Computed values

At the HSE06 level, a (100) slab of Pd3Au3Cu2 in Immm (7.8 Å thick layer) shows a work function of 5.07 eV. According to vdW-DF3-opt1, a slab cut parallel to the (001) plane of Ta10Nb (~7 Å thick ({510} of the parent cubic lattice)) has a work function of 4.02 eV.